Computed values

Compound; System; Theory; Remark; Molecular adsorption energy (negative if bound) [eV]
amorphous Al2O3 film surface with an areal OH density of 7.2/nm²; "MoO2Cl2 adsorbed on a full inhibitor layer of HCOOH (bound by HCOOH + OH* → CHO2* + H2O; 4.5 per nm²), simulation cell cross-section 1.11 nm²"; ωB97M-V//r2SCAN+rVV10; "not checked against measurements; one patch of a glass that a learned potential made; the slab has a lower form"; -1.09
clean Cu(111) surface; "bis(ethylcyclopentadienyl)ruthenium adsorbed on a full inhibitor layer of pyridine (bound by pyridine → C5H4N* + ½ H2; 4.7 per nm²), less one molecule per cell,, simulation cell cross-section 1.48 nm²"; optB88-vdW//r2SCAN+rVV10; not checked against measurements; -1.12
amorphous SiO2 film surface with an areal OH density of 4.1/nm²; (cyclopentadienyl)tris(dimethylamido)hafnium adsorbed, simulation cell cross-section 1.45 nm²; r2SCAN+rVV10; "not checked against measurements; one patch of a glass that a learned potential made; the slab has a lower form"; -1.30
bare Ru(0001); "tricarbonyl(trimethylenemethane)ruthenium adsorbed on a full inhibitor layer of 1-hexyne (bound by BuCCH → C6H9* + ½ H2; 6.3 per nm²), 1.57 nm² cell"; optB88-vdW//r2SCAN+rVV10; not checked against measurements; -0.50
bare TiN(100); "bis(cyclopentadienyl)ruthenium adsorbed on a full inhibitor layer of ethanol (bound by EtOH → C2H5O* + ½ H2; 6.7 per nm²), 1.78 nm² cell"; r2SCAN+rVV10; not checked against measurements; -0.50
bare Mo(110); "MoO2Cl2 adsorbed on a full inhibitor layer of 1,2,4-triazole (bound by triazole → C2H3N3*; 2.6 per nm²), 1.54 nm² cell"; rev-vdW-DF2//r2SCAN+rVV10; not checked against measurements; -2.46
clean W(110) surface; WCl5 adsorbed, simulation cell cross-section 1.13 nm²; RPBE//r2SCAN+rVV10; "not checked against measurements; a lower, reacted state exists"; -3.55
Cu2O(100) with 5.6 bridging OH/nm² (model of native copper oxide); H2 adsorbed, simulation cell cross-section 1.43 nm²; optB88-vdW//r2SCAN+rVV10; not checked against measurements; -0.09
amorphous MoO3 with 4.1 OH/nm² (model of the native oxide on Mo); bis(2,4-dimethylpentadienyl)ruthenium adsorbed, simulation cell cross-section 1.46 nm²; optB88-vdW//r2SCAN+rVV10; "not checked against measurements; a structure isn't fully relaxed; includes a surface proton's move; its electronic state is in doubt; one patch of a glass that a learned potential made"; -1.88
amorphous HfO2 film surface with an areal OH density of 6.7/nm²; trimethylindium adsorbed, simulation cell cross-section 1.19 nm²; optB88-vdW//r2SCAN+rVV10; "not checked against measurements; one patch of a glass that a learned potential made"; -1.16
amorphous Si3N4 with 4.3×10¹⁴ cm⁻² NH2 and 4.3×10¹⁴ cm⁻² NH; "bis(ethylcyclopentadienyl)ruthenium adsorbed on a full inhibitor layer of HCOOH (bound by HCOOH + NH2* → CHO2* + NH3; 4.3 per nm²), simulation cell cross-section 1.16 nm²"; HSE06-D3(BJ)//r2SCAN+rVV10; "not checked against measurements; one patch of a glass that a learned potential made; the slab has a lower form"; -1.17
4H-SiC(0001) with 1 ML of H (one atop each surface Si); HfCl4 adsorbed, simulation cell cross-section 0.98 nm²; HSE06-D3(BJ)//r2SCAN+rVV10; "not checked against measurements; on the hexagonally stacked one of this polytype's two terraces"; -0.53